Simulation summary

According to LAK on r2SCAN geometries, an O atom (bonded to 1 In, 1 Ga and 2 Zn at 1.89 to 2.17 Å) in amorphous InGaZnO$_{4}$ generated with a cooling rate of 270 K/ps (undefected host, quenched structure no. 6) (remark: such values missed their lab check; a learned potential made the glass) has a nuclear quadrupole coupling constant C_Q of ¹⁷O of 1.71 MHz.